Crystal; Symmetry; System; Method; Remark; Result; lab value
LiFeP2O7; No. 4; -1.5% equibiaxial strain in (001); PBEsol; -; net magnetization 0.5 Bohr magnetons per atom; -
Hf3ZrO8; No. 38; -; PBE; -; total-energy difference E − E(ordered I-42m) -0.110 meV/atom; -
Pb2CuCdO4; P4/mmm; at 1.5 GPa; MACE-MPA-0 (machine-learned potential); -; mean atomic volume 17 Å^3/atom; -
1T-PtSe2; P-3m1; +2.4% biaxial strain in the (0001) plane; LDA; -; softest optical mode frequency at q = 0 (negative if unstable) 156.3 cm⁻¹; -
InGaSe2; No. 23; +0.75% equibiaxial strain in (001); r2SCAN; -; "E(ε) − E(0) 0.520 meV/atom; ⟨σ∥⟩ (tension positive) 0.483 GPa"; -
Pb2SSe; R-3m; at 4.5 GPa; LDA; -; softest optical mode frequency at q = 0 (negative if unstable) 69.49 cm⁻¹; -
NaH; Fm-3m; +2% biaxial strain in the (001) plane, other dimensions held; PBEsol; -; theoretical electronic band gap 3.5 eV; -
Pd7Ga3; No. 12; -; PBE; -; mean atomic volume 15 Å^3/atom; -
Si5C4Ge; No. 160; at 5 GPa; PBEsol; doubtful: the cell's symmetry or starting geometry may have kept it from a lower structure; mean atomic volume 12 Å^3/atom; -
PbGe4; No. 119; -; MACE-MPA-0 (machine-learned potential); -; bulk elastic modulus 49 GPa; -
LuTaO4; P-4m2; at 5 GPa; PBE; -; dilatation ΔV/V -2.740 %; -
Co3Ni3Cd2N2; P-4m2; -; PBEsol; -; "N(E) within ~0.2 eV of EF 0.853 states/eV per atom; spin polarisation near the Fermi level -52.09 %; largest on-site spin moment 1.031 Bohr magnetons; total-energy difference E − E(ordered Pmmm) 6.287 meV/atom"; -
vacancy-ordered double perovskite Cs2PdI6; -; uniaxial strain ∥ [110]: -1%; HSE06; -; theoretical minimum direct energy gap 0.441 eV; -
GeTi3O8; No. 149; uniaxial strain ∥ [0001]: -4.5%; r2SCAN; doubtful; mh* (harmonic average over directions) 2.661 m_0; -
BaSrTi2O6; No. 225; -; PBE; -; theoretical electronic band gap 1.8 eV; Ba0.5Sr0.5TiO3 (alloy, Pm-3m): optical gap = 3.05 eV (film, spin-coated at 5500 rpm on Si, annealed at 850 C, Tauc plot from reflectance)
BaCaTi2O6; P4/mmm; +1.5% uniaxial strain along [100]; PBEsol; -; theoretical electronic band gap 1.7 eV; -